Simulation summary

| Compound | Space group | Functional | Computed band gap [eV] |
|---|---|---|---|
| Tl3Y2SbSe6 | C2/m | r2SCAN+rVV10 | 0.80 |
| Rb2PtH4 | P42/mnm | HSE06 hybrid DFT | 4.45 |